- CuPt2 in I4/mmm, No. 139, (001) surface plane, t_film = 11.2 Å: PBEsol theoretical band gap 0.00 eV
- Mg2HgZnS4 in P3m1, (11-20) surface, 4.0 Å film: HSE06 theoretical band gap 3.57 eV
- TaMo2Si6 in C2/m, (001) surface, 9.0 Å film: r2SCAN avg. NN distance r_NN 2.511 Å, height difference between the highest and lowest nuclei in the film 8.035 Å, shortest interatomic distance 2.427 Å
- IrO4Ta in C2/m, No. 12, (100) surface plane, t_film = 5.9 Å: r2SCAN+D3(BJ)-ATM electron affinity χ 5.25 eV
- TiVO4 in Pmma: PBEsol total magnetic moment per atom 0.16 Bohr magnetons per atom
- O5Sc6 in C2/m, No. 12, point defect V_{O}^{0} (site 3 of 3), 33-site supercell: r2SCAN average outward movement of the atoms coordinating the defect site 0.029 Å, maximum host-atom displacement 0.064 Å
- Fe2O4Y in P2/m, No. 10, point defect Co_{Fe}, sublattice concentration 1/8: HSE06 (remark: doubtful: the cells may differ in a second way, such as a distortion that only some of them made, so their differences needn't come from the stated change) theoretical widest DOS gap near the Fermi level E_F 1.394 eV, theoretical highest occupied to lowest unoccupied eigenvalue gap 1.394 eV, maximum local spin moment 4.042 Bohr magnetons
- Y2NiGe6 in Amm2, (010) surface, 4.0 Å film: LDA theoretical band gap 0.00 eV
- Mn12Ti in C2/m, No. 12: PBEsol D(E) averaged from about 0.4 eV below to about 0.4 eV above E_F 1.325 states/eV per atom
- B1 SSc, point defect K_{Sc}, sublattice concentration 1/16: MS-B86bl D(E) averaged from about 0.4 eV below to about 0.4 eV above E_F 0.495 states/eV per atom
- Al5Hg2In3Sb8Te2 in Pm, No. 6: sX-LDA theoretical band gap 0.70 eV
- Br6GeSbTl in P312, No. 149: HSE06 theoretical E_g (direct) 2.782 eV